DFT results

We ran RPA@r2SCAN on Li2MgNi3H9 in P-3m1, No. 164 and found that its formation energy per atom is -0.16 eV per atom.
We ran PET-OMAD-S (machine-learned potential) on Ba2Mg2PbGe in Imma, No. 74 and found that its S-wave velocity of the polycrystalline material is 1.872 km s⁻¹ and its Θ_D (elastic) is 197.5 K.
We ran r2SCAN on Ba4Sr3Ca2 in C2/m, No. 12 and found that its electronic density of states near the Fermi level (within about 0.2 eV) is 1.412 states/eV per atom.
We ran r2SCAN on the Ga_P^0 defect in Ga4N2PSb in Pmm2, No. 25 (supercell of 32 atoms) and found that its average displacement of first-nearest-neighbor atoms away from the defect site is -0.003 Å and its maximum atomic displacement in the host lattice is 0.104 Å.
When Cu4Rh2Al9 in R3 is calculated with SOGGA11, the electronic density of states near the Fermi level (within about 0.4 eV) is 0.231 states/eV per atom and the formation energy referenced to the P-3m1 phases of Cu2Al3 and Rh2Al3 is -100.2 meV/atom.
When the Te_P defect (4-fold site) in LiP (lithium monophosphide) in P21/c, No. 14 (1 out of 32) is calculated with HSE06 (remark: doubtful: it includes the strain energy of another functional's geometry), the substitution energy is 1.27 eV.
When ordered HgS0.25Se0.75 in Pmn21, No. 31 is calculated with CAM-B3LYP, the calculated largest spacing between adjacent energy levels near the Fermi level is 2.147 eV and the calculated gap between the highest occupied and lowest unoccupied levels is 2.147 eV.
When a neutral S vacancy (site 4 of 7) in Pt3SnSeS7 in Cm (24-atom cell, from the pure elements) is calculated with rVV10 (remark: doubtful: it relaxed to a cell whose proportions differ from the given one's by over 8%), the defect formation enthalpy ΔH_f is 2.09 eV.
When the (100) face of ScCo2BSi in I4mm, No. 107 (3.6 Å slab) is calculated with vdW-DF2 (remark: doubtful: it includes the strain energy of another functional's geometry), the surface energy γ is 2.02 J/m2.
We ran r2SCAN on the In_Zn defect (site 2 of 2) in BeZn4S5 in I-4m2, No. 119 (1 out of 20) and found that its substitution energy is 2.27 eV.
When a thin film exposing the (001) face of Mo2Pd3 (~10 Å thick ({100} of the parent cubic lattice), outermost Pd replaced by Ag) is calculated with vdW-DF3-opt1, the vacuum work function is 4.44 eV.
We ran PET-MAD-S 1.6 (machine-learned potential) on Ra2SrPo3 in P-3m1, No. 164 and found that its VRH shear modulus G is 18.87 GPa, its aggregate Young's modulus Y (VRH) is 46.95 GPa, its elastic stiffness c11 is 54.41 GPa, its elastic stiffness c12 is 16.41 GPa, its elastic stiffness c13 is 21.73 GPa and its elastic stiffness c33 is 46.87 GPa.
When CdP2 (cadmium diphosphide) in Pna21, No. 33 is calculated with r2SCAN, the formation energy per atom is -0.20 eV per atom.
When Ag2TeI4 in I4/m, No. 87 is calculated with PBEsol (remark: without LO-TO splitting), the highest Γ-point phonon frequency is 144 cm⁻¹.
We ran HSE06+D3 on ordered In0.5Al0.5Cl3 in C2, No. 5 and found that its calculated E_g (direct) is 5.407 eV.
We ran r2SCAN on the (0001) surface of Nb3C2 in R-3c (10.0 Å film) and found that its electronic density of states near the Fermi level (within about 0.2 eV) is 0.609 states/eV per atom.
We ran r2SCAN on the Va_Al^0 defect in Hf5Al2N3 in R-3m, No. 166 (40-atom supercell, referenced to the pure elements) and found that its defect formation enthalpy ΔH_f is 3.47 eV.
When Ag2AuVS4 in I-42m, No. 121 is calculated with r2SCAN, the volume is 21.9 Å³ per atom.
We ran PBEsol on Ga2GeSe in I-42d, No. 122 and found that its volume is 23.6 Å³ per atom.
We ran r2SCAN+D3(BJ) on TiHf2TaSe8 in P2/m, No. 10 and found that its formation energy per atom is -1.31 eV per atom.
We ran rev-vdW-DF2 on a neutral Te vacancy (site 1 of 4) in Sn2Ge3SeTe4 in Cm (30-atom cell, from the pure elements) (remark: doubtful: it includes the strain energy of another functional's geometry) and found that its defect formation enthalpy ΔH_f is 2.40 eV.
When the Va_O^0 defect (next to 2 Al and 1 Fe) in FeAlO4 in I41md, No. 109 (36-atom supercell, referenced to the pure elements) is calculated with r2SCAN (remark: not the ground state), the defect formation enthalpy ΔH_f is 1.41 eV.
We ran TM on a neutral S vacancy (next to 2 Mo and 1 V) in V2ReMoS8 in Pmm2 (24-atom cell, from the pure elements) (remark: doubtful: it includes the strain energy of another functional's geometry) and found that its defect formation enthalpy ΔH_f is 2.98 eV.
When the (100) face of Cu2GeS2Te in Imm2, No. 44 (3.9 Å slab) is calculated with HSEsol, the calculated band-gap energy is 1.39 eV.
When the (100) face of Bi2Se3 (bismuth selenide) in P21/m, No. 11 (21.7 Å slab) is calculated with mBEEF, the VBM depth below vacuum is 5.97 eV.
When the As_O defect in Rb2CdSe2O6 in R-3m, No. 166 (1 out of 24) is calculated with DD-r2SCANH, the calculated gap between the highest occupied and lowest unoccupied levels is 3.370 eV, the cell spin magnetic moment is 1 μB and the largest local magnetic moment (spin contribution) is 0.430 μB.
When MgGa3 in Pm-3m, No. 221 is calculated with PBEsol, the unit-cell parameter a is 4.135 Å.
When the (010) face of BaAsF in C2/m, No. 12 (8.9 Å slab) is calculated with PBEsol (remark: doubtful: the cell may not be fully relaxed), the vacuum work function is 2.66 eV.
When the Zr_Co^0 defect in Zr3Co2In3 in P31m, No. 157 (24-atom supercell, referenced to the pure elements) is calculated with GAM (remark: doubtful: it includes the strain energy of another functional's geometry), the defect formation enthalpy ΔH_f is 2.60 eV.
When the O_Cl defect (site 1 of 2) in Bi2STeCl2 in P3m1, No. 156 (1 out of 8) is calculated with r2SCAN+D3(BJ), the substitution energy is 1.19 eV.
We ran LDA on VP2S6 in R3, No. 146 and found that its net spin moment is 0.11 μB per atom.
When the Ge_As defect in Zr6FeAs2 in P31m, No. 157 (1 out of 6) is calculated with PBEsol, the substitution energy is 0.78 eV.